At the ωB97M-V//r2SCAN+rVV10 level, the reaction Si-H* + HfCl4 → Si-Cl* + HfHCl3 on Si(100)-(2×1):H with one H per dimer atom (A = 1.18 nm² per cell) (remark: r2SCAN+rVV10 missed its lab check on barriers) shows a barrier height measured from the adsorbed state of 1.27 eV and an E_TS − E(separated reactants) of 0.69 eV.

At the HSE06-D3(BJ)//r2SCAN+rVV10 with a CCSD(T) cluster correction level, the etch step (*O)3SiH + HCl(g) → (*O)2SiHCl + *OH (HCl breaking the Si-O back bond) on α-cristobalite SiO2(101) with 4.9 Si-H per nm² (simulation cell of 1.63 nm²) (remark: r2SCAN+rVV10 missed its lab check on barriers) shows a barrier height ΔE‡ above the adsorbed pre-reaction complex of 1.50 eV, a relative TS energy (separated reactants = 0) of 1.25 eV, a reverse barrier of 0.47 eV and an overall activation energy (maximum energy increase from any state to any subsequent state) of 1.50 eV.